crystal, space group, case, theory, remark, result
a single Y adatom on Rh(110), -, -, transition-state theory on PBEsol, the same calculation in r2SCAN+rVV10 missed its lab check on barriers, jump rate per path along the easiest diffusion direction at 25 °C 2.4e+10 s⁻¹; jump rate per path along the easiest diffusion direction at 100 °C 5.3e+10 s⁻¹
α-cristobalite SiO2(101) with 4.9 single silanols per nm², -, "band of the O-H stretch of weakly hydrogen-bonded OH bonded to Si (the lower in wavenumber of 2 such; one mode per cell) at the reacting site after the step O-Hf(C5H5)(OH)2* + H2O → O-Hf(OH)3* + CpH (earlier: HfCp(NMe2)3 binds at O-H and loses NMe2 as HNMe2, then H2O replaces the grafted group's NMe2 with OH, releasing HNMe2 (twice)), 1.6 nm² cell", rev-vdW-DF2, the product may have lower forms, mean internuclear distance r of the bonds taking part in the stretch 0.979 Å
"unsupported monoclinic θ-Al2O3(010) film (C2/m, 7 cation layers)", -, "Miller indices referred to a 11.8 × 2.9 × 5.6 Å cell, clean surface", one-shot HSE06 on r2SCAN+rVV10 orbitals and geometries, not checked against measurements, "surface energy per unit area (mean of both faces) 1.73 J m⁻²; E_rel (ref. bulk α corundum, R-3c) 540.0 meV per cation"
otherwise clean GaP(110), -, "reaction AsH3(g) + Cl* → AsH2* + HCl(g) (exchange with a surface group; the molecule's H atom bonds to the surface group's Cl atom, and the rest of the molecule stays on the surface) at a surface Ga atom, a neighbouring P bears H, 1.25 nm² cell", HSE06-D3(BJ)//r2SCAN+rVV10, "its k-points omit Γ, so the gap may be too wide", "post-reaction slab LUMO (vs. vacuum, any volatile product removed) -3.76 eV"
HfO2 in the tetragonal P42/nmc structure with Gd replacing 12.5% of the cations and F replacing 6.25% of the anions, -, "no applied stress, one SQS realization with cell contents Hf28Gd4O60F4", DFT (LDA), "not checked against measurements; the tetragonal cell is distorted, and is tetragonal only on average", "min(apc, bpc, cpc) 5.065 Å; intermediate pseudocubic lattice constant 5.080 Å; pseudocubic long-axis length 5.138 Å"
MoC, P-6m2, "dissolved In, rich limits set by the pure elements or spontaneous vacancies, ignoring other compounds", DFT-r2SCAN, not checked against measurements, "equilibrium activation energy for diffusion by the interstitial mechanism, relative to its most stable site (Mo-rich limit) 9.10 eV; equilibrium activation energy for diffusion by the interstitial mechanism, relative to its most stable site (C-rich limit) 9.53 eV"
H out-diffusion at the Mo(110) surface, -, "0–2.15 Å → surface step for the most weakly bound of 10.7 H nm⁻² (6/cell), between the most stable sites of each, other adatoms on the surface, no tunneling", BEEF-vdW + harmonic transition-state theory on rescaled rev-vdW-DF2 geometries and vibrations, "not checked against measurements; rough, as the saddle is mainly a motion of other atoms; the saddle leads to a state with another adatom moved", log10 of the rate coefficient in 1/s at 200 °C 13.0; log10 of the rate coefficient in 1/s at 300 °C 13.1; log10 of the rate coefficient in 1/s at 400 °C 13.1
Al-doped MgZnO2 (Pmc2₁) with 3.12% of the Mg sites replaced by Al (6.6×10²⁰ cm⁻³), -, "ordered alloy, periodic array of neutral dopants, at the undoped r2SCAN lattice, site symmetry m", DFT-r2SCAN, not checked against measurements, ⟨dNN⟩ around Al 1.792 Å; minimum nearest-neighbour distance of Al 1.790 Å; maximum nearest-neighbour distance of Al 1.794 Å; Al offset from the regular lattice position 0.02 Å; average first-nearest-neighbor (1NN) distance at the host site prior to substitution 1.964 Å
amorphous In-Ga-Zn oxide (In:Ga:Zn = 10:1:1), -, "O atom (bonded to 3 In and 1 Ga; 2.77 Å from the defect) at an O vacancy holding one H (charge -1; as H on metal; the missing O was bonded to 4 In; nearest metals In at 2.0 Å, In at 2.5 Å, In at 2.5 Å, Ga at 2.7 Å and In at 3.2 Å)", DFT-r2SCAN, "such values missed their lab check; a learned potential made the glass; it may ionize in a larger cell; metals trap two of the electrons, and in HSE06 such forms are almost never as stable as charge +1; includes a lasting rearrangement of the glass", ¹⁷O quadrupolar coupling constant C_Q 4.83 MHz; asymmetry parameter η of the electric field gradient tensor 0.64
SiH3CH3 adsorbed on F-precovered (15.7 nm⁻²) Si-terminated TaSi2(10-12), -, A = 1.53 nm², rev-vdW-DF2, the surface itself rearranges; the layer rearranges into a lower form than its reference; the layer has a lower arrangement that the search missed; the search may have missed a lower arrangement of the layer; may include a further rebuilding of the surface, shortest adsorbate-to-substrate H–Ta bond distance 2.04 Å; longest C–H bond in the adsorbed species 1.10 Å; r(C–Si) within the adsorbate 1.86 Å; longest Si–H bond in the adsorbed species 1.61 Å
gaseous CoCp(NMe3), -, name: (cyclopentadienyl)(trimethylamine)cobalt, ωB97M-V//ωB97X-D3(BJ), -, multiplicity of the most stable spin state 3
C, Fd-3m, "Sc_C center, spin state with total moment 0 μB for defect charge +1 and 1 μB for defect charge 0", DD-r2SCAN, "the spin is unsure; may be a broken-symmetry spin state; from an extrapolated curve; such barriers missed their lab check, and real ones can be far lower", "Eb,p (classical, CC diagram, q = 0 before capture) 1.66 eV"